DFT results

trigonal Sn3STe2 [P-3m1, trigonal], P-3m1 atomic arrangement with 17% mixed pairs by DFT (PBE) => ΔEf -0.31 eV atom⁻¹
trigonal Sn3S2Se [P-3m1, trigonal] by DFT (PBEsol) => ΔEf -0.46 eV atom⁻¹
AlN [P63/mmc], started as NiAs type by PET-OMat-S+D3(BJ) (machine-learned potential) => ΔEf -1.29 eV atom⁻¹; vs lab value: AlN (P63mc): formation enthalpy -76.1 kcal/mol (298 K, dissociation pressure)
Na2Fe2C2O7 [P-31c] by PBE+U => ΔEf -1.67 eV atom⁻¹
Y2AlAs3 [P-6m2] by DFT (PBE) => ΔEf -0.94 eV atom⁻¹
tetragonal lead zirconate titanate 50/50 [P4/mmm, tetragonal] by LAK (remark: doubtful: it includes the strain energy of another functional's geometry) => ΔEf -2.71 eV atom⁻¹
trigonal In2Al4N3Sb3 [P3m1, trigonal] by rVV10 => ΔEf -0.27 eV atom⁻¹
Bi2InSbTe6, two-dimensional crystal by PBE+D4 => ΔEf -0.13 eV atom⁻¹
trigonal LaYSc2O6 [P3m1, trigonal] by DFT (PBEsol) => ΔEf -3.48 eV atom⁻¹
monoclinic HfTiN2 [C2, monoclinic] by MS2 (remark: doubtful: it includes the strain energy of another functional's geometry) => ΔEf -1.83 eV atom⁻¹
orthorhombic RbLaAl2Ge2 [Pmm2, orthorhombic] by DFT-LDA (remark: doubtful: it includes the strain energy of another functional's geometry) => ΔEf -0.28 eV atom⁻¹
orthorhombic barium metatitanate [Amm2, orthorhombic] by DFT (PBEsol) => ΔEf -3.19 eV atom⁻¹; vs lab value: BaTiO3 (P4mm): formation enthalpy -1647 kJ/mol (298 K)